Simulation summary

| compound | symmetry | case | functional | remark | result |
|---|---|---|---|---|---|
| θ-Al2O3 | - | complex formed by a H interstitial defect and O-site F, charge -1, spin 1/2, on the O site with 3 Al at a mean 1.83 Å, about C1 symmetry, nucleus: O with 3 Al at 1.78 to 1.85 Å, 3.37 Å from the atom with the most spin | r²SCAN on HSE06 geometries | this charge is never the stable one | ¹⁷O quadrupole coupling constant 2.94 MHz; spin-up minus spin-down electron count in the atom's Voronoi cell 0.055 electrons |
| monoclinic HfO2 | P2_1/c | complex formed by Hf-site W and Hf-site La, charge +2, spin 1/2, about C1 symmetry, nucleus: O with 3 Hf at 2.04 to 2.14 Å, 2.83 Å from the atom with the most spin | PBEsol on HSE06 geometries | the sign means little, as η is near 1 | ¹⁷O quadrupole coupling constant 0.51 MHz |
| baddeleyite (ZrO2) | - | complex formed by Zr-site Ta and O-site N, charge -1, spin 1/2, on the O site with 4 Zr at a mean 2.21 Å, about C1 symmetry, nucleus: O with 1 Ta at 2.13 Å and 3 Zr at 2.19 to 2.28 Å, 2.13 Å from the atom with the most spin | r²SCAN on HSE06 geometries | - | ¹⁷O quadrupole coupling constant -0.96 MHz; spin-up minus spin-down electron count in the atom's Voronoi cell 0.048 electrons |